orthorhombic Y₆Rh₂Ge (Immm) by DFT (r2SCAN) => ⟨ε2^inter⟩ (800–2500 nm) 36
orthorhombic CoNi₃Si₂ (Ibam) by DFT (r2SCAN) => ⟨ε2^inter⟩ (800–2500 nm) 27
orthorhombic Co₂Ni₅Cu (Immm) by DFT (r2SCAN) => ⟨ε2^inter⟩ (800–2500 nm) 49
tetragonal Rh₂CrAl (P4/mmm) by DFT (r2SCAN) => ⟨ε2^inter⟩ (800–2500 nm) 40
tetragonal La₄Ni₃Al₁₆ (P4/mmm) by DFT (r2SCAN) => ⟨ε2^inter⟩ (800–2500 nm) 38
orthorhombic NbCoB₃ (Cmcm) by DFT (r2SCAN) => ⟨ε2^inter⟩ (800–2500 nm) 38
PdZr2Se6 (C2/m) by r²SCAN+rVV10 => ⟨ε2^inter⟩ (800–2500 nm) 8.8
orthorhombic Zr₆Ru₅Ir (Immm) by DFT (r2SCAN) => ⟨ε2^inter⟩ (800–2500 nm) 33
Co3Ru (P63/mmc) by DFT (r2SCAN) => ⟨ε2^inter⟩ (800–2500 nm) 53
hexagonal ScMoC₂ (P6₃/mmc) by DFT (r2SCAN) => ⟨ε2^inter⟩ (800–2500 nm) 14
monoclinic RhV₂S₆ (C2/m) by r²SCAN+rVV10 => ⟨ε2^inter⟩ (800–2500 nm) 12
orthorhombic MgAu₂ (Cmcm) by DFT (r2SCAN) => ⟨ε2^inter⟩ (800–2500 nm) 40